Calculated properties

At the r²SCAN level, monoclinic cobalt nickel arsenide (Co₃NiAs₄) (space group Pm, no. 6) shows an elastic stiffness constant C11 of 264 GPa, an elastic stiffness constant C12 of 114 GPa, an elastic stiffness constant C13 of 113 GPa, an elastic stiffness constant C22 of 251 GPa, an elastic stiffness constant C23 of 91.6 GPa and an elastic stiffness constant C33 of 218 GPa.

At the r²SCAN level, hexagonal Zr₆CuIn₂ intermetallic (space group P6̄2m, no. 189) shows an elastic stiffness constant C11 of 178 GPa, an elastic stiffness constant C12 of 75.7 GPa, an elastic stiffness constant C13 of 73.3 GPa, an elastic stiffness constant C33 of 158 GPa and an elastic stiffness constant C44 of 56.6 GPa.